Calculated properties

When an O atom (neighbours Ga at 1.81 Å (which has 4 O), Zn at 1.99 Å (4 O), In at 2.06 Å (4 O); 1.8 Å from the defect) at an O vacancy (charge +2; the missing O was bonded to 3 In and 1 Ga; nearest metals Ga at 2.1 Å, In at 2.4 Å, In at 2.4 Å, In at 2.6 Å and In at 3.1 Å) in amorphous InGaZnO4 of low density (5.53 g/cm³) is calculated with LAK ΔSCF on r2SCAN geometries (remark: not checked against measurements; a learned potential made the glass; without the cell's charged background, about 0.2 eV higher per unit of positive charge), the EB(O 1s) − ⟨EB(O 1s, defect-free film)⟩ is 0.90 eV.